We ran r²SCAN-D4/SMD//B3LYP-D4 on Si–O bond cleavage in Si(OH)2F-OSiH3 (a cluster model of SiO2) by HF2⁻ in aqueous solution (6 further explicit waters, etchant at 1 mol/L, an alternative to the lowest path found, associative path) (remark: this method missed its lab check) and found that its Gibbs energy barrier at 25 °C (largest rise from the reactants or any minimum reached first) is 35.7 kJ/mol.

When the aqueous cleavage of the Si-Si bond of Si(OH)3-SiF3 (a cluster model of silicon) by HF (3 further explicit waters, etchant at 1 mol/L, associative path) is calculated with ωB97M-V/C-PCM//B3LYP-D4 (remark: this method missed its lab check), the Gibbs energy barrier at 25 °C (largest rise from the reactants or any minimum reached first) is 47.0 kJ/mol and the log10 of the Eyring rate per bond in s⁻¹ (25 °C, 1 mol/L of etchant) is 4.6.

When the aqueous cleavage of the Si-O bond of Si(OH)3-OGe(OH)3 (a cluster model of SiGe's oxide) by HO2⁻ (keeping its O-O bond) (3 further explicit waters, etchant at 1 mol/L, associative path) is calculated with ωB97M-V/C-PCM//B3LYP-D4 (remark: this method missed its lab check), the Gibbs energy barrier at 25 °C (largest rise from the reactants or any minimum reached first) is 54.0 kJ/mol and the log10 of the Eyring rate per bond in s⁻¹ (25 °C, 1 mol/L of etchant) is 3.3.

When the aqueous Si(GeH3)2(OH)-GeH3 + HF + H3O⁺ reaction (Si–Ge cleavage, SiGe cluster model) (3 further explicit waters, etchant at 1 mol/L, its parts already together, an alternative to the lowest path found, associative path) is calculated with LC-ωPBE-D3(BJ)/SMD//B3LYP-D4 (remark: this method missed its lab check; ωB97M-V's barriers for Ge and SiGe are far above those from measured etch rates), the Gibbs energy barrier at 25 °C (largest rise from the reactants or any minimum reached first) is 124.9 kJ/mol.

We ran ωB97M-V/C-PCM//B3LYP-D4 on HF-induced splitting of Cd(OH)(H2O)2-SeH (CdSe model cluster) at its Cd–Se bond under aqueous conditions (3 further explicit waters, etchant at 1 mol/L, an alternative to the lowest path found, direct path with no adduct) (remark: this method missed its lab check; the metal has fewer neighbors than in many solids, so may react far more easily than its film; the metal may hold too few waters; ωB97M-V's barriers on metals are below measured ones) and found that its Gibbs energy barrier at 25 °C (largest rise from the reactants or any minimum reached first) is 66.2 kJ/mol.

We ran ωB97M-V/C-PCM//B3LYP-D4 on the aqueous oxidation of the Si-H bond of Si(SiH3)(OH)2-H (a cluster model of silicon) by peracetic acid with HF (3 further explicit waters, etchant at 1 mol/L, its parts already together, multistep oxidation) (remark: this method missed its lab check) and found that its Gibbs energy barrier at 25 °C (largest rise from the reactants or any minimum reached first) is 108.9 kJ/mol and its log10 of the Eyring rate per bond in s⁻¹ (25 °C, 1 mol/L of preassociated etchant) is -6.3.

When the aqueous cleavage of the Si-H bond of SiH(NH2)2-H (a cluster model of hydrogen-rich nitride or polysilazane) by water (3 further explicit waters, in pure water, an alternative to the lowest path found, associative path) is calculated with LC-ωPBE-D3(BJ)/SMD//B3LYP-D4 (remark: this method missed its lab check), the Gibbs energy barrier at 25 °C (largest rise from the reactants or any minimum reached first) is 83.0 kJ/mol.

When the aqueous cleavage of the P-O bond of PO(OH)2-OPO(OH)2 (a cluster model of phosphosilicate glass) by F⁻ (3 further explicit waters, etchant at 1 mol/L, associative path) is calculated with ωB97M-V/SMD//B3LYP-D4 (remark: this method missed its lab check), the Gibbs energy barrier at 25 °C (largest rise from the reactants or any minimum reached first) is 87.5 kJ/mol and the log10 of the Eyring rate per bond in s⁻¹ (25 °C, 1 mol/L of etchant) is -2.5.

When aqueous-phase Si–N bond cleavage by H2O in the silicon nitride model cluster Si(NH2)3-NH2 (4 further explicit waters, in pure water, associative path) is calculated with ωB97M-V/SMD//B3LYP-D4 (remark: this method missed its lab check; ωB97M-V's Si-N barriers are far below those from measured etch rates), the Gibbs energy barrier at 25 °C (largest rise from the reactants or any minimum reached first) is 75.7 kJ/mol and the log10 of the Eyring rate per bond in s⁻¹ (25 °C, in pure water) is -0.5.

When the aqueous cleavage of the Si-As bond of SiF3-AsH2 (a cluster model of arsenic-doped silicon) by HF2⁻ (3 further explicit waters, etchant at 1 mol/L, an alternative to the lowest path found, associative path) is calculated with r²SCAN-D4/SMD//B3LYP-D4 (remark: this method missed its lab check; rough, as a constrained structure stands in for a saddle), the Gibbs energy barrier at 25 °C (largest rise from the reactants or any minimum reached first) is 29.5 kJ/mol.

When the Ge-Ge bond scission of the Ge model cluster GeH(OH)2-GeH3 by H3O⁺-mediated acid hydrolysis in water (3 further explicit waters, etchant at 1 mol/L, direct path with no adduct) is calculated with ωB97M-V/C-PCM//B3LYP-D4 (remark: this method missed its lab check; probably too high, as the hydronium must stay beside the bond; ωB97M-V's barriers for Ge and SiGe are far above those from measured etch rates), the Gibbs energy barrier at 25 °C (largest rise from the reactants or any minimum reached first) is 214.3 kJ/mol and the log10 of the Eyring rate per bond in s⁻¹ (25 °C, 1 mol/L of etchant) is -24.7.

We ran LC-ωPBE-D3(BJ)/SMD//B3LYP-D4 on the aqueous cleavage of the Y-O bond of Y(OH)F(H2O)-OY(OH)2(H2O) (a cluster model of Y2O3) by HF with H3O⁺ (3 further explicit waters, etchant at 1 mol/L, its parts already together, an alternative to the lowest path found, a path on which the metal first binds the new group) (remark: this method missed its lab check; the metal has fewer neighbors than in many solids, so may react far more easily than its film; the metal may hold too few waters; ωB97M-V's barriers on metals are below measured ones; forms with a further bridge, which can be much lower, were left out) and found that its Gibbs energy barrier at 25 °C (largest rise from the reactants or any minimum reached first) is 53.7 kJ/mol.

We ran ωB97M-V/C-PCM//B3LYP-D4 on the aqueous-phase reaction of HF and H3O⁺ with the Si cluster model SiH2F-SiH3 that breaks the Si–Si bond (3 further explicit waters, etchant at 1 mol/L, its parts already together, associative path) (remark: this method missed its lab check) and found that its Gibbs energy barrier at 25 °C (largest rise from the reactants or any minimum reached first) is 146.5 kJ/mol and its log10 of the Eyring rate per bond in s⁻¹ (25 °C, 1 mol/L of preassociated etchant) is -12.9.

When hydrolysis of the Si–O bond in the SiO2 cluster model Si(OH)F2-OSiH3 by H2O in aqueous solution (1 further explicit water, in pure water, an alternative to the lowest path found, associative path) is calculated with DLPNO-CCSD(T)/CBS//B3LYP-D4 plus ωB97M-V/SMD solvation (remark: this method missed its lab check), the Gibbs energy barrier at 25 °C (largest rise from the reactants or any minimum reached first) is 78.6 kJ/mol.

When the aqueous cleavage of the Si-C bond of Si(OH)2-CH2 in the ring Si(OH)2CH2(SiH2CH2) (a cluster model of SiC or SiCO) by OH⁻ (3 further explicit waters, etchant at 1 mol/L, associative path) is calculated with LC-ωPBE-D3(BJ)/SMD//B3LYP-D4 (remark: this method missed its lab check), the Gibbs energy barrier at 25 °C (largest rise from the reactants or any minimum reached first) is 56.9 kJ/mol and the log10 of the Eyring rate per bond in s⁻¹ (25 °C, 1 mol/L of etchant) is 2.8.

When HF2⁻-mediated Si–O bond breaking with NH4⁺ participation in the SiO2 model compound Si(OSiH3)(OH)F-OSiH3 in water (3 further explicit waters, etchant at 1 mol/L, its parts already together, an alternative to the lowest path found, associative path) is calculated with r²SCAN-D4/SMD//B3LYP-D4 (remark: this method missed its lab check), the Gibbs energy barrier at 25 °C (largest rise from the reactants or any minimum reached first) is 42.2 kJ/mol.

When aqueous Ge–O bond hydrolysis in the SiGe oxide cluster model Ge(OH)3-OSiH3 (1 further explicit water, in pure water, associative path) is calculated with r²SCAN-D4/SMD//B3LYP-D4 (remark: this method missed its lab check), the Gibbs energy barrier at 25 °C (largest rise from the reactants or any minimum reached first) is 62.3 kJ/mol and the log10 of the Eyring rate per bond in s⁻¹ (25 °C, in pure water) is 1.9.

We ran r²SCAN-D4/SMD//B3LYP-D4 on H3O⁺-assisted hydrolysis of ScCl2(H2O)–OSc(OH)2(H2O) (a cluster mimicking Sc2O3) at the Sc–O bond in water (3 further explicit waters, etchant at 1 mol/L, hydrolysis) (remark: this method missed its lab check; the metal has fewer neighbors than in many solids, so may react far more easily than its film; the metal may hold too few waters; ωB97M-V's barriers on metals are below measured ones; forms with a further bridge, which can be much lower, were left out) and found that its Gibbs energy barrier at 25 °C (largest rise from the reactants or any minimum reached first) is 49.6 kJ/mol and its log10 of the Eyring rate per bond in s⁻¹ (25 °C, 1 mol/L of etchant) is 4.1.

We ran PBE0-D3(BJ)/SMD//B3LYP-D4 on the aqueous cleavage of the Si-O bond of Si(OH)3-OPO(OH)2 (a cluster model of phosphosilicate glass) by HF2⁻ with NH4⁺ (3 further explicit waters, etchant at 1 mol/L, its parts already together, associative path) (remark: this method missed its lab check) and found that its Gibbs energy barrier at 25 °C (largest rise from the reactants or any minimum reached first) is 39.0 kJ/mol and its log10 of the Eyring rate per bond in s⁻¹ (25 °C, 1 mol/L of preassociated etchant) is 6.0.

When Si–N bond cleavage by aqueous OH⁻ in the silicon nitride cluster model SiF3-NHSi(NH2)3 (3 further explicit waters, etchant at 1 mol/L, an alternative to the lowest path found, associative path) is calculated with LC-ωPBE-D3(BJ)/SMD//B3LYP-D4 (remark: this method missed its lab check; ωB97M-V's Si-N barriers are far below those from measured etch rates), the Gibbs energy barrier at 25 °C (largest rise from the reactants or any minimum reached first) is 61.3 kJ/mol.

We ran PBE0-D3(BJ)/SMD//B3LYP-D4 on F⁻ attack on a SiF3-NHSi(CH3)3 cluster representing SiCN with Si–N bond rupture in aqueous medium (3 further explicit waters, etchant at 1 mol/L, an alternative to the lowest path found, associative path) (remark: this method missed its lab check; ωB97M-V's Si-N barriers are far below those from measured etch rates) and found that its Gibbs energy barrier at 25 °C (largest rise from the reactants or any minimum reached first) is 57.1 kJ/mol.

We ran ωB97M-V/SMD//B3LYP-D4 on the attack of aqueous HF2⁻, accompanied by NH4⁺, that breaks the Ge–Ge bond of the Ge cluster model GeH(GeH3)2-GeH3 (3 further explicit waters, etchant at 1 mol/L, its parts already together, direct path with no adduct) (remark: this method missed its lab check; rough, as its top isn't a saddle; ωB97M-V's barriers for Ge and SiGe are far above those from measured etch rates) and found that its Gibbs energy barrier at 25 °C (largest rise from the reactants or any minimum reached first) is 156.6 kJ/mol and its log10 of the Eyring rate per bond in s⁻¹ (25 °C, 1 mol/L of preassociated etchant) is -14.6.

We ran ωB97M-V/C-PCM//B3LYP-D4 on the aqueous cleavage of the Ge-O bond of GeCl(OH)2-OGeH3 (a cluster model of GeO2) by H3PO4 (3 further explicit waters, etchant at 1 mol/L, associative path) (remark: this method missed its lab check) and found that its Gibbs energy barrier at 25 °C (largest rise from the reactants or any minimum reached first) is 38.1 kJ/mol and its log10 of the Eyring rate per bond in s⁻¹ (25 °C, 1 mol/L of etchant) is 6.1.

We ran LC-ωPBE-D3(BJ)/SMD//B3LYP-D4 on the aqueous oxidation of the Ge-Si bond of Ge(OH)2-Si on an edge of a ten-atom cage cut from silicon and capped with H, as on a (100) face, with Si elsewhere (a cluster model of SiGe) by HO2⁻ (3 further explicit waters, etchant at 1 mol/L, multistep oxidation) (remark: this method missed its lab check; ωB97M-V's barriers for Ge and SiGe are far above those from measured etch rates) and found that its Gibbs energy barrier at 25 °C (largest rise from the reactants or any minimum reached first) is 57.1 kJ/mol and its log10 of the Eyring rate per bond in s⁻¹ (25 °C, 1 mol/L of etchant) is 2.8.

When the cleavage of the Si–O bond in Si(OH)2F-OH by aqueous H2F3⁻ (3 further explicit waters, etchant at 1 mol/L, associative path) is calculated with ωB97M-V/SMD//B3LYP-D4 (remark: this method missed its lab check), the Gibbs energy barrier at 25 °C (largest rise from the reactants or any minimum reached first) is 28.9 kJ/mol, the log10 of the Eyring rate per bond in s⁻¹ (25 °C, 1 mol/L of etchant) is 7.7 and the log10 of the second-order Eyring rate constant per bond in L mol⁻¹ s⁻¹ (25 °C, dilute limit) is 7.7.

We ran ωB97M-V/SMD//B3LYP-D4 on the Si-Si oxidation step for Si in NH3/H2O2/H2O solution (cluster model: SiF3-SiH3) (3 further explicit waters, etchant at 1 mol/L, its parts already together, an alternative to the lowest path found, multistep oxidation) (remark: this method missed its lab check) and found that its Gibbs energy barrier at 25 °C (largest rise from the reactants or any minimum reached first) is 37.7 kJ/mol.

When the aqueous cleavage of the Si-O bond of Si(OH)-O at a corner of the cage Si4O6, whose other corners bear H (a cluster model of SiO2) by water (helped by H3PO4) (3 further explicit waters, etchant at 1 mol/L, an alternative to the lowest path found, associative path) is calculated with r²SCAN-D4/SMD//B3LYP-D4 (remark: this method missed its lab check), the Gibbs energy barrier at 25 °C (largest rise from the reactants or any minimum reached first) is 58.1 kJ/mol.

We ran LC-ωPBE-D3(BJ)/SMD//B3LYP-D4 on the aqueous oxidation of the Ge-Ge bond of Ge(SiH3)2(OH)-GeH3 (a cluster model of SiGe) by H2O2 (3 further explicit waters, etchant at 1 mol/L, an alternative to the lowest path found, multistep oxidation) (remark: this method missed its lab check; ωB97M-V's barriers for Ge and SiGe are far above those from measured etch rates) and found that its Gibbs energy barrier at 25 °C (largest rise from the reactants or any minimum reached first) is 177.1 kJ/mol.

When Ge–O bond cleavage by F⁻ in the germanium silicate cluster model GeF3-OSi(OH)3 in aqueous solution (3 further explicit waters, etchant at 1 mol/L, associative path) is calculated with LC-ωPBE-D3(BJ)/SMD//B3LYP-D4 (remark: this method missed its lab check), the Gibbs energy barrier at 25 °C (largest rise from the reactants or any minimum reached first) is 38.3 kJ/mol and the log10 of the Eyring rate per bond in s⁻¹ (25 °C, 1 mol/L of etchant) is 6.1.

We ran PBE0-D3(BJ)/SMD//B3LYP-D4 on the aqueous oxidation of the Si-H bond of Si(SiH3)3-H (a cluster model of silicon) by H2O2 (4 further explicit waters, etchant at 1 mol/L, an alternative to the lowest path found, one-step oxidation) (remark: this method missed its lab check) and found that its Gibbs energy barrier at 25 °C (largest rise from the reactants or any minimum reached first) is 130.9 kJ/mol.

When the aqueous oxidation of the Si-Si bond of SiF3-Si(SiH3)2GeH3 (a cluster model of SiGe) by H2O2 (3 further explicit waters, etchant at 1 mol/L, multistep oxidation) is calculated with r²SCAN-D4/SMD//B3LYP-D4 (remark: this method missed its lab check), the Gibbs energy barrier at 25 °C (largest rise from the reactants or any minimum reached first) is 25.6 kJ/mol and the log10 of the Eyring rate per bond in s⁻¹ (25 °C, 1 mol/L of etchant) is 8.3.

When the aqueous cleavage of the Sc-O bond of ScF2(H2O)-OSc(OH)2(H2O) (a cluster model of Sc2O3) by H2O2 (keeping its O-O bond) (3 further explicit waters, etchant at 1 mol/L, an alternative to the lowest path found, a path on which the metal first binds the new group) is calculated with PBE0-D3(BJ)/SMD//B3LYP-D4 (remark: this method missed its lab check; the metal has fewer neighbors than in many solids, so may react far more easily than its film; the metal may hold too few waters; ωB97M-V's barriers on metals are below measured ones; forms with a further bridge, which can be much lower, were left out), the Gibbs energy barrier at 25 °C (largest rise from the reactants or any minimum reached first) is 47.3 kJ/mol.